Calculated properties

crystal & symmetry & case & functional & result \\
\hline
SnGe3C2 & P3m1 & -0.8% biaxial strain in the (0001) plane & PET-OMAD-S (machine-learned potential) & energy relative to the unstrained cell 1.434 meV/atom; mean in-plane stress, positive in tension -1.740 GPa \\
MgGeN2 & R-3m & +3% biaxial strain in the (10-10) plane & PBEsol & energy relative to the unstrained cell 21.72 meV/atom; mean in-plane stress, positive in tension 11.58 GPa \\
TiNbVW & F-43m & -1.5% biaxial strain in the (001) plane & PET-OMAD-S (machine-learned potential) & energy relative to the unstrained cell 3.888 meV/atom; mean in-plane stress, positive in tension -2.772 GPa \\
wurtzite indium(III) arsenide & - & +0.8% uniaxial strain along [0001] & r²SCAN & energy relative to the unstrained cell 0.576 meV/atom; uniaxial stress, positive in tension 0.809 GPa \\
CaSbO2Cl & P21/m & -1% biaxial strain in the (001) plane & PBEsol & energy relative to the unstrained cell 1.052 meV/atom; mean in-plane stress, positive in tension -0.908 GPa \\
wurtzite cadmium sulphide & P63mc & +0.5% uniaxial strain along [1-100] & PBEsol & energy relative to the unstrained cell 0.091 meV/atom; uniaxial stress, positive in tension 0.246 GPa \\
Cd2Zn3Se3Te2 & R3m & +1% biaxial strain in the (11-20) plane & PET-OMat-S (machine-learned potential) & energy relative to the unstrained cell 1.411 meV/atom; mean in-plane stress, positive in tension 0.796 GPa \\
GaAlAsSb & Pmm2 & -1% biaxial strain in the (001) plane & PBEsol & energy relative to the unstrained cell 1.619 meV/atom; mean in-plane stress, positive in tension -0.975 GPa \\